Computed values

According to r2SCAN+D4, a (100)-oriented AlIn₂PSb₂ surface in I4̄m2, no. 119 (4.4 Å film) has an electron affinity χ of 3.87 eV.
According to r2SCAN+SOC, a (100)-oriented Ni₂Pd₅ surface in I4/mmm, no. 139 (4.0 Å film) has an E_vac − E_F of 4.55 eV.
According to BLYP, a neutral H interstitial in CdSb2O6 in P-31m (27-atom cell, from the pure elements) (remark: doubtful: it includes the strain energy of another functional's geometry) has an E_f of 0.45 eV.
According to r2SCAN meta-GGA, Pb substituting for Na (site 1 of 2) in Na2InRhO4 in P2/m (1 in 8) has a cell parameter a of 5.493 Å, a b-axis length of 3.234 Å, a unit-cell edge length c of 5.693 Å, an average distance from the dopant site to its 6 nearest neighbors of 2.512 Å and an atomic volume change ΔΩ/Ω_0 of 3.404 %.
At the SevenNet-0 (machine-learned potential) level, BiYSb₄O₈BrCl in I4mm, no. 107 shows a Voigt–Reuss–Hill shear modulus of 24.73 GPa, a Hill Young's modulus E_H of 65.19 GPa, a max. Γ phonon freq. (computed cell) of 546.5 cm^-1, an energy of mixing ΔE_mix (reference states: Bi₂Sb₄O₈BrCl and Y₂Sb₄O₈BrCl, both in space group I4/mmm) of 2.228 meV atom⁻¹, a polycrystalline Poisson's ratio ν (Hill average) of 0.318 and a v_L (polycrystal) of 3.816 km/s.
According to GGA-PBEsol, a (110)-oriented CaLi₂Br₄ surface in C2/m, no. 12 (8.1 Å film) has an E_surf of 0.23 J/m^2.
At the r2SCAN meta-GGA level, Cl substituting for S (4-fold site) in CaBiS2Br in C2/m (1 in 12) shows a ΔE_sub of 0.09 eV.
At the rVV10 level, a neutral tin antisite on the sulfur site (site 9 of 9) in Sn₄TiS₉Se in P1, no. 1 (30-atom cell) shows a mean outward NN displacement Δr around the defect of 0.229 Å and a maximum host-atom displacement of 0.829 Å.
At the PBEsol+DMFT level, PdFe₇B₄ in Imma, no. 74 (middle pair) shows a maximum dynamically screened moment of a d shell in the paramagnetic state of 1.497 μ_B and a largest unscreened (instantaneous) d-shell local moment of 2.203 μ_B.
According to r2SCAN meta-GGA, a neutral magnesium-site vacancy (site 1 of 5) in CoMg₁₃ in C2/m, no. 12 (28-atom cell, Mg-rich) has an E_f of 0.87 eV.
According to GGA-PBEsol, the (100) surface of Cu2InGaSe2Te2 in C2 (11.8 Å film) has an E_surf of 0.57 J/m^2.
According to EAM (force field), AuCu₇ in P6̄m2, no. 187 has a Voigt–Reuss–Hill shear modulus of 43.18 GPa, a Hill Young's modulus E_H of 119.6 GPa, a max. Γ phonon freq. (computed cell) of 243.6 cm^-1, an enthalpy of mixing ΔH_mix with respect to pure P63/mmc copper and P63/mmc gold of -41.33 meV atom⁻¹, a polycrystalline Poisson's ratio ν (Hill average) of 0.385 and a v_L (polycrystal) of 4.638 km/s.
According to SCAN, Cd₂Mg₂RbKCs₂Sb₄ in Fmm2, no. 42 has a hole eff. mass (directional harmonic avg.) of 0.385 m₀ and an energy of mixing ΔE_mix (reference states: CsRbMgCdSb₂ and CsKMgCdSb₂, both in space group Pmm2) of -0.107 meV atom⁻¹.
At the WC level, a neutral vanadium-site vacancy (site 3 of 5) in Al₃V₁₂Ge in Pmmm, no. 47 (32-atom cell) shows an average DOS within approximately ±0.4 eV of the Fermi level of 1.317 states/eV per atom.
According to r2SCAN meta-GGA, lead at the silicon position (site 3 of 3) in GaIr₃Y₂Si₄ in C222, no. 21 (1 in 12) has a ΔE_sub of 1.56 eV.
At the DFT-LDA level, a neutral germanium-site vacancy (site 2 of 9) in Ge₉Si₂C in P3m1, no. 156 (48-atom cell) shows an average DOS within approximately ±0.4 eV of the Fermi level of 0.154 states/eV per atom.
According to r2SCAN meta-GGA, O substituting for N (next to 2 Nb and 4 Zr) in Zr2TiNb2N5 in I4mm (1 in 25) (remark: doubtful) has a ΔE_sub of -2.13 eV.
According to r2SCAN meta-GGA, a two-dimensional crystal of CoNbTe₂ in Cmce, no. 64 (2 layers) has an E_vac − E_F of 4.55 eV.
According to HISS, a (100)-oriented Cu₃Pt₄ surface in I4/mmm, no. 139 (6.8 Å film) (remark: doubtful: it includes the strain energy of another functional's geometry) has an E_surf of 1.77 J/m^2.
At the GGA-PBEsol level, tellurium at the iodine position in AcSrO₂I in I4mm, no. 107 (1 in 5) shows a net magnetic moment of the simulation cell (spin only) of 1 μ_B and a largest local magnetic moment (spin contribution) of 0.306 μ_B.
At the r2SCAN meta-GGA level, calcium at the barium position (9-fold site) in Pt₂SrBa₃O₉ in P3̄m1, no. 164 (1 in 6) shows a cell parameter a of 5.867 Å, a unit-cell edge length c of 7.494 Å, an average distance from the dopant site to its 9 nearest neighbors of 2.782 Å and an atomic volume change ΔΩ/Ω_0 of -0.247 %.
According to GGA-PBEsol, cadmium at the gallium position (site 1 of 6) in Ga₂NP in Cm, no. 8 (1 in 12) has a ΔE_sub of 1.37 eV.
According to HSE06 hybrid DFT, a neutral Pt-on-Ga antisite in VPtGa in I4mm (27-atom cell) has an average DOS within approximately ±0.4 eV of the Fermi level of 0.297 states/eV per atom.
At the r2SCAN meta-GGA level, Hg substituting for Zn (site 1 of 3) in MgZn3S4 in Cm (1 in 12) shows a cell parameter a of 14.34 Å, a b-axis length of 3.880 Å, a unit-cell edge length c of 6.728 Å, an average distance from the dopant site to its 4 nearest neighbors of 2.527 Å and an atomic volume change ΔΩ/Ω_0 of 1.796 %.